[MACE-MPA-0 (machine-learned potential)] rhombohedral Mo2AlC (R3m), Nb_Mo (site 2 of 2), substitution level 1/14: substitution energy = -0.82 eV
[r²SCAN] monoclinic Sr2BaCd3Pb2Te8 (C2/m): mean distance from Ba to its 6 nearest neighbours = 3.339 Å, mean distance from Cd to its 6 nearest neighbours = 3.144 Å
[r²SCAN] trigonal Li2PbF6 (P-31m), (11-20) facet, thickness t = 10.1 Å (remark: doubtful: it includes the strain energy of another functional's geometry): surface energy = 0.94 J/m2
[GGA-PBEsol] cubic Cr3Ge (Pm-3n), Au_Cr, substitution level 1/24: substitution energy = 2.70 eV
[GGA-PBEsol] Mg4In4Sn (I4/mmm): lowest optical phonon at the zone centre (negative if imaginary) = 45.35 cm⁻¹
[r²SCAN] tetragonal Sr2Rh4Ga3Sn (P-4m2), neutral Sn_Ga (4-fold site), vs. pure elements, 30 atoms/cell: formation energy = 0.16 eV
[rVV10] monoclinic Hf2Ti2P5 (C2/m): formation energy = -0.93 eV/atom
[r2SCAN+rVV10] rhombohedral CsRb3Sc4S8 (R3m): energy of mixing from CsScS2 and RbScS2 in the R3m structure = 4.458 meV/atom
[r²SCAN] Nb8Ru, (101) slab, ~9 Å thick ({310} of the parent cubic lattice), outermost Nb replaced by Ta: density of states within about 0.2 eV of the Fermi level = 0.952 states/eV per atom
[HSE] tetragonal Cd2SPo (I-42d): electron effective mass = 0.07 m_e
[GGA-PBEsol] tetragonal HfNiGe2 (P4/nmm), (100) facet, thickness t = 5.7 Å: surface energy = 1.90 J/m2
[SevenNet-0+D3(BJ) (machine-learned potential)] Pt2S3Se (C2/m) (remark: doubtful: it relaxed to a cell whose proportions differ from the given one's by over 8%): volume = 18.6 Å³/atom
[r²SCAN] orthorhombic BaEuH2Cl2 (Imma): bulk modulus = 39 GPa
[optB86b-vdW] triclinic MgBeSi2As3P (P1): electron effective mass = 0.40 m_e
[r2SCAN+D3(BJ)] monoclinic Y3Sc2InN6 (C2/m): formation energy = -1.72 eV/atom
[HSE] CoTi2Si2 (P4/mbm), (100) surface, 5.9 Å film: calculated band gap = 0.00 eV